We ran r²SCAN+rVV10 on the (100) surface plane of IrNiGaBi [Pmn21] (7.8 Å film) and found that its calculated band gap is 0.0 eV. When a neutral Hf vacancy in AlB2-type HfB2 (24-atom cell, Hf-rich) is calculated with PBEsol, the defect formation energy is 5.8 eV. When AlIn2P2As [Cm] is calculated with LAK (remark: doubtful: it includes the strain energy of another functional's geometry), the ΔEf is -0.5 eV/atom. We ran MACE-MPA-0 (machine-learned potential) on the (110) surface of Sr2HfSiO6 [Fm-3m] (10.9 Å film) and found that its E_surf is 2.2 J/m2. When normal spinel Mg2SnO4 is calculated with SevenNet-l3i5 (machine-learned potential), the maximum zone-centre vibrational frequency of the computational cell is 681.8 cm⁻¹. We ran PBEsol on the (100) surface plane of alpha-PbO2 [Pbcn] (10.1 Å film) and found that its electron affinity (EA) is 7.6 eV. When the (11-20) surface plane of FePt2Ni4 [R-3m] (6.6 Å film) is calculated with PBE, the D(E) averaged from about 0.2 eV below to about 0.2 eV above EF is 1.454 states/eV per atom, the spin polarization ratio near the Fermi energy is -74.79 % and the maximum site-projected spin moment is 3.111 μ_B. We ran rev-vdW-DF2 on Sn3V2O8 [C2] and found that its V/N is 15 Å3/atom.